Simulation summary

LaCu3O4 (Pm-3n), at 4 GPa / PBEsol+DMFT / largest lasting moment of a d shell in the paramagnet: 0.139 μB / largest instantaneous moment of a d shell: 0.634 μB / mass enhancement of the quasiparticles: 1.308
SnNi4 (#166) / PBEsol+DMFT / largest lasting moment of a d shell in the paramagnet: 0.586 μB / largest instantaneous moment of a d shell: 1.056 μB / mass enhancement of the quasiparticles: 3.223
VC (Cmcm), on the lattice of VB / PBEsol+DMFT / largest lasting moment of a d shell in the paramagnet: 0.158 μB / largest instantaneous moment of a d shell: 1.745 μB / mass enhancement of the quasiparticles: 1.195
RuY (#221) / PBEsol+DMFT / largest lasting moment of a d shell in the paramagnet: 0.096 μB / largest instantaneous moment of a d shell: 1.438 μB / mass enhancement of the quasiparticles: 1.124
Ta2Co (I4/mcm), +1.5% uniaxial strain along [110] / PBEsol+DMFT / largest lasting moment of a d shell in the paramagnet: 0.075 μB / largest instantaneous moment of a d shell: 1.436 μB / mass enhancement of the quasiparticles: 1.078
NiPt (Pmma), at 9 GPa / PBEsol+DMFT / largest lasting moment of a d shell in the paramagnet: 0.311 μB / largest instantaneous moment of a d shell: 1.059 μB / mass enhancement of the quasiparticles: 1.595
MnScS3 (#62) / PBEsol+DMFT / largest lasting moment of a d shell in the paramagnet: 3.987 μB / largest instantaneous moment of a d shell: 4.116 μB
Pt7Mn (#139), uniaxial strain ε = +1.5% along [001] / PBEsol+DMFT / largest lasting moment of a d shell in the paramagnet: 4.155 μB / largest instantaneous moment of a d shell: 4.236 μB
Ni2Cu4Pd (#2) / PBEsol+DMFT / largest lasting moment of a d shell in the paramagnet: 0.293 μB / largest instantaneous moment of a d shell: 0.998 μB / mass enhancement of the quasiparticles: 1.908
WPdS2Se2 (#12) / PBEsol+DMFT / largest lasting moment of a d shell in the paramagnet: 0.054 μB / largest instantaneous moment of a d shell: 0.935 μB / mass enhancement of the quasiparticles: 1.020
Ni7Fe2Mn5 (#123) / PBEsol+DMFT / largest lasting moment of a d shell in the paramagnet: 3.555 μB / largest instantaneous moment of a d shell: 3.704 μB
A15 AuV3, uniaxial strain ε = -1% along [110] / PBEsol+DMFT / largest lasting moment of a d shell in the paramagnet: 0.544 μB / largest instantaneous moment of a d shell: 1.995 μB / mass enhancement of the quasiparticles: 1.525
GaNb4Te8 (#216) / PBEsol+DMFT / largest lasting moment of a d shell in the paramagnet: 0.285 μB / largest instantaneous moment of a d shell: 1.778 μB / mass enhancement of the quasiparticles: 1.217
RhIrCr2Nb4 (#123) / PBEsol+DMFT / largest lasting moment of a d shell in the paramagnet: 0.093 μB / largest instantaneous moment of a d shell: 1.806 μB / mass enhancement of the quasiparticles: 1.117
NiBiO3 (#160) / PBEsol+DMFT / largest lasting moment of a d shell in the paramagnet: 0.585 μB / largest instantaneous moment of a d shell: 1.370 μB / mass enhancement of the quasiparticles: 2.722
NiCr5Te8 (#10), under biaxial strain of -1% in the (001) plane / PBEsol+DMFT / largest lasting moment of a d shell in the paramagnet: 3.424 μB / largest instantaneous moment of a d shell: 3.649 μB
TiCr2AlC2 (P63/mmc), -2% uniaxial strain along [0001] / PBEsol+DMFT / largest lasting moment of a d shell in the paramagnet: 0.566 μB / largest instantaneous moment of a d shell: 1.981 μB / mass enhancement of the quasiparticles: 1.534
Ni5Pt (#189) / PBEsol+DMFT / largest lasting moment of a d shell in the paramagnet: 0.382 μB / largest instantaneous moment of a d shell: 1.051 μB / mass enhancement of the quasiparticles: 2.174
Al4PtCoRh2 (#166), under biaxial strain of -1% in the (0001) plane / PBEsol+DMFT / largest lasting moment of a d shell in the paramagnet: 0.544 μB / largest instantaneous moment of a d shell: 1.384 μB / mass enhancement of the quasiparticles: 1.558
CoTi (#221), uniaxial strain ε = -2.4% along [111] / PBEsol+DMFT / largest lasting moment of a d shell in the paramagnet: 0.400 μB / largest instantaneous moment of a d shell: 1.624 μB / mass enhancement of the quasiparticles: 1.567
MoCoMn3Ge3 (#182) / PBEsol+DMFT / largest lasting moment of a d shell in the paramagnet: 3.070 μB / largest instantaneous moment of a d shell: 3.331 μB
Al2TiLaO6 (#123), constrained to the LaYAl2O6 lattice / PBEsol+DMFT / largest lasting moment of a d shell in the paramagnet: 0.989 μB / largest instantaneous moment of a d shell: 1.268 μB
W2Co3PtNi2 (Pmm2) / PBEsol+DMFT / largest lasting moment of a d shell in the paramagnet: 0.124 μB / largest instantaneous moment of a d shell: 1.463 μB / mass enhancement of the quasiparticles: 1.215
Mn2PbMgTe4 (#160) / PBEsol+DMFT (remark: not the ground state) / largest lasting moment of a d shell in the paramagnet: 4.834 μB / largest instantaneous moment of a d shell: 4.851 μB